DFT results

Crystal  Space group  Functional  Formation energy [eV/atom]  expt.
Lu$_2$Ni$_2$Al  Immm, #71  r2SCAN+rVV10  -0.58  -
Ca$_8$Ge$_7$MoO$_{24}$  P$\bar{1}$, #2  r2SCANh  -2.49  -
Cd$_4$BeTe$_5$  I$\bar{4}$, #82  r2SCAN+rVV10  -0.50  -
HfTi2N2  Immm  GGA-PBEsol  -1.68  -
CaGeO3  I41/a  HSE  -2.39  CaGeO3 (triclinic, P-1): formation enthalpy -1285.3 kJ/mol (298 K)
K$_2$Cu$_2$ThTe$_4$  C2/m, #12  r²SCAN  -1.02  -
Mg$_3$V$_4$(PO$_4$)$_6$  P$\bar{1}$, #2  r2SCAN+U  -2.71  -
ordered LaSe$_{1.75}$S$_{0.25}$  P1, #1  r2SCAN+rVV10  -2.06  -